Simulation summary

formula	case	method	remark	mixing enthalpy ΔH_mix with respect to MgSn5O6 and MgGe5O6 in the same 2D structure [meV/atom]
MgSn2Ge3O6	two-dimensional (2D) nanosheet	HSE06	doubtful: it includes the strain energy of another functional's geometry	4.171